{"formula": "rhombohedral MgLa2SnO6(11-20) surface", "sg": "R-3, rhombohedral", "case": "11.4 Å film", "xc": "optB88-vdW", "E_vac − E_VBM [eV]": 6.07}
{"formula": "rhombohedral LaOH(11-20) surface", "sg": "R-3m, rhombohedral", "case": "6.0 Å film", "xc": "TASK", "E_vac − E_VBM [eV]": 3.76}
{"formula": "rhombohedral CaHgBr2(11-20) surface", "sg": "R-3m, rhombohedral", "case": "4.1 Å film", "xc": "DFT-PBEsol", "E_vac − E_VBM [eV]": 5.63}
{"formula": "rhombohedral CsAcS2(11-20) surface", "sg": "R-3m, rhombohedral", "case": "8.9 Å film", "xc": "DFT (r2SCAN)", "E_vac − E_VBM [eV]": 4.24}